Simulation summary

compound & symmetry & case & functional & remark & result \\
\hline
alpha-Al2O3 & R-3c & C on O's site next to interstitial Cu, charge -1 & r2SCAN & such values missed their lab check & initial-state O 1s core-level shift (CLS) in binding energy vs. pristine bulk, mean over 2 atoms 2.4 Å from the defect centre -0.45 eV; initial-state O 1s core-level shift (CLS) in binding energy vs. pristine bulk, mean over 2 atoms 2.5 Å from the defect centre -0.53 eV; defect-induced change in the 1s binding energy of one oxygen atom 2.8 Å from the center of the defect (initial-state model, relative to the perfect crystal) -0.77 eV; defect-induced change in the 1s binding energy of one oxygen atom 2.9 Å from the center of the defect (initial-state model, relative to the perfect crystal) -0.91 eV; defect-induced change in the 1s binding energy of one oxygen atom 3.1 Å from the center of the defect (initial-state model, relative to the perfect crystal) 0.08 eV; defect-induced change in the 1s binding energy of one oxygen atom 3.4 Å from the center of the defect (initial-state model, relative to the perfect crystal) -0.89 eV \\
amorphous phase of In-Ga-Zn-O with 1:4:1 cation stoichiometry & - & Zn atom (neighbours O at 1.92, 1.99 and 2.00 Å; H at 1.78 Å; nearest metal In at 2.90 Å; 1.78 Å from the defect) at interstitial H (charge -1; as H on metal; nearest metals Zn at 1.8 Å, In at 1.9 Å, Ga at 2.9 Å, Zn at 2.9 Å and In at 3.1 Å) & r2SCAN & not checked against measurements; a learned potential made the glass; usually not the lowest form at this charge; without the cell's charged background, about 0.2 eV higher per unit of positive charge; with the core hole its sign may differ & Zn 1s binding energy shift in the initial-state approximation, relative to the Zn mean in the pristine film 0.33 eV; initial-state ΔBE(Zn 1s) vs. the same atom without the defect 0.05 eV \\